{"formula": "Ti5Cr", "sg": "No. 123", "xc": "mBEEF", "density of states N(E) averaged over approximately EF ± 0.2 eV [states/eV per atom]": 1.679}
{"formula": "Ta2SiB", "sg": "No. 194", "xc": "DFT-PBEsol", "density of states N(E) averaged over approximately EF ± 0.2 eV [states/eV per atom]": 0.438}
{"formula": "HfTiZnIn", "sg": "No. 99", "xc": "r²SCAN-L", "density of states N(E) averaged over approximately EF ± 0.2 eV [states/eV per atom]": 0.989, "avg. Fermi velocity vF [10⁵ m/s]": 2.531}
{"formula": "MgCuZn2", "sg": "No. 194", "xc": "DFT-PBEsol", "density of states N(E) averaged over approximately EF ± 0.2 eV [states/eV per atom]": 0.230, "isotropic shear modulus μ (Hill approximation) [GPa]": 38.18, "Young's modulus E in the Hill approximation [GPa]": 99.22, "second-order elastic constant C11 [GPa]": 142.2, "second-order elastic constant C12 [GPa]": 93.27, "second-order elastic constant C13 [GPa]": 36.57}
{"formula": "LaNi2Ge2", "sg": "No. 139", "xc": "DFT-PBEsol", "density of states N(E) averaged over approximately EF ± 0.2 eV [states/eV per atom]": 0.831}
{"formula": "CrB-type vanadium monoboride", "xc": "HSEsol", "density of states N(E) averaged over approximately EF ± 0.2 eV [states/eV per atom]": 0.223, "avg. Fermi velocity vF [10⁵ m/s]": 4.857}
{"formula": "Nb5Fe", "sg": "No. 65", "xc": "SCAN+rVV10", "density of states N(E) averaged over approximately EF ± 0.2 eV [states/eV per atom]": 0.702}
{"formula": "LaZnAl3", "sg": "I-4m2", "case": "on the lattice of LaZnGa3", "xc": "hybrid DFT (HSE06)", "density of states N(E) averaged over approximately EF ± 0.2 eV [states/eV per atom]": 0.191}